{"compound": "La₄N₂SeS₂", "space_group": "C2/m", "method": "r2SCAN+rVV10 shifted to the HSE06 gap", "calculated absorption threshold measured from the band-gap energy [eV]": 0.67, "absorption threshold for vertical transitions at α = 10 μm⁻¹ [eV]": 3.35, "589 nm absorption coefficient due to k-conserving transitions [per μm]": 0.69, "ideal PCE at 0.5 μm absorber thickness (direct transitions only) [%]": 17.1}
{"compound": "RhPbTeO₆", "space_group": "P3̄1c", "method": "r2SCAN", "electron DOS mass mde [m0]": 6.9, "effective conduction band density of states (300 K) [cm⁻³]": 4.6e+20, "energy separation to the next conduction band of the same spin [eV]": 0.02, "effective hole mass [m0]": 2.6, "effective hole mass for density of states calculations [m0]": 2.7, "effective DOS Nv (T = 300 K) [cm⁻³]": 1.1e+20}
{"compound": "Ba2Rh3AuSn4", "space_group": "P-4m2", "method": "r2SCAN", "DOS at EF with SOC [per eV per atom]": 0.63}
{"compound": "Ga₃AuPd₄Sr₂", "space_group": "P4̄m2", "method": "r2SCAN", "Drude plasma energy ħΩ_p [eV]": 4.65, "r.m.s. Fermi speed [×10⁵ m/s]": 6.02, "electrical resistivity times electron MFP [×10⁻¹⁶ Ω m²]": 14.3, "ħω_p,min [eV]": 3.33, "highest plasma frequency ωp in any direction [eV]": 5.18, "electrical resistivity times electron mean free path (ρ·λ) for transport along the best axis [×10⁻¹⁶ Ω m²]": 11.6}
{"compound": "Au₂Cu₄Pd₃", "space_group": "C2/m", "method": "r2SCAN", "ε″ (interband, 3 eV)": 9.4, "ε″ (interband, 5 eV)": 5.1}
{"compound": "Ti₂YBa₃O₉", "space_group": "P3̄m1", "method": "HSE06", "calculated band gap in one spin channel [eV]": 4.50}
{"compound": "BaBe₂BO₃F₃", "space_group": "P6₃", "method": "r2SCAN", "occupation n_2p per F atom": 5.7, "mean energy of the filled fluorine 2p states measured from the valence band edge [eV]": -1.61}
{"compound": "Ag2SnGeTe4", "space_group": "Fmm2", "method": "r2SCAN+rVV10", "volume [Å^3/atom]": 31.7}
{"compound": "ZnSbBO₅", "space_group": "C2/c", "method": "r2SCAN", "effective electron mass at 9° to the a* axis [m0]": 0.38, "b-axis electron effective mass [m0]": 0.39, "electron effective mass along a direction 9° from [001] [m0]": 0.45}
{"compound": "Au₂PdTa", "space_group": "P2₁/m", "method": "r2SCAN", "mean atoms-in-molecules (AIM) charge on Ta [e]": 1.38, "mean atoms-in-molecules (AIM) charge on Pd [e]": -0.41, "mean atoms-in-molecules (AIM) charge on Au [e]": -0.49}
{"compound": "C14H12BrNO", "space_group": "P21", "method": "r2SCAN+rVV10", "CBM effective mass [m0]": 5.90}
{"compound": "LiTl2USe4", "space_group": "P2/m", "method": "r2SCAN+rVV10", "formation enthalpy [eV per atom]": -1.03}